wurtzite SiGe in P6₃mc was studied in DFT-PBEsol, where its isotropic shear modulus μ (Hill approximation) equals 55.95 GPa, its Young's modulus E in the Hill approximation equals 136.7 GPa, its structural energy difference relative to the Cm form equals 21.60 meV per atom, its ν (Hill average) equals 0.222 and its theoretical Vickers hardness (H_v, empirical model) equals 8.448 GPa.
Cu₂GaAlO₄ in P3̄m1 was studied in DFT-PBE, where its conduction-band effective mass equals 0.52 m0.
TaNbN2 in Imm2 was studied in DFT-PBE (remark: doubtful: it includes the strain energy of another functional's geometry), where its E_f equals -1.12 eV/atom.
GeSiN2O in P21 (+0.75% biaxial strain in the (010) plane) was studied in DFT-PBEsol, where its energy relative to the unstrained structure equals 0.834 meV per atom and its avg. in-plane stress (+ = tension) equals 1.748 GPa.